Simulation summary

PET-OMat-S (machine-learned potential) predicts that InCuV [P4/nmm] has a ΔE_f of 0.06 eV/atom. HSE06 hybrid DFT gives PbSnPt₁₀ [Pmma] ((2,2) superlattice) (remark: doubtful: it includes the strain energy of another functional's geometry) a ΔE_f of -0.23 eV/atom. SevenNet-l3i5 (machine-learned potential) predicts that Ta₂YLaO₈ [Cm] ((1,1) superlattice) has a ΔE_f of -3.21 eV/atom. MS-B86bl gives BiSrHg₄As [R3m] ((1,1) superlattice) (remark: doubtful: it includes the strain energy of another functional's geometry) a ΔE_f of -0.24 eV/atom. r2SCAN+D3(BJ) gives 3R-WS2 [R3m] a ΔE_f of -1.00 eV/atom. Measurements on WS2 (C7, P63/mmc) find a formation enthalpy of -259.4 kJ/mol (298.15 K). r2SCAN-L gives In₂PdCuAu₆ [P3m1] ((1,1) superlattice) (remark: doubtful: it includes the strain energy of another functional's geometry) a ΔE_f of -0.05 eV/atom. MACE-MPA-0 (machine-learned potential) gives Y₁₀BC [P2₁/m] ((2,2) superlattice) a ΔE_f of -0.06 eV/atom. r2SCAN meta-GGA predicts that InAlAg₂Se₄ [Pm] ((1,1) superlattice) has a ΔE_f of -0.54 eV/atom.